Computed values

## Nb6PdGa in P-3
PBEsol results
ΔHf: -0.2 eV/atom

## Sn4SSeTe2 in C2/m
SevenNet-0 (machine-learned potential) results
ΔHf: -0.4 eV/atom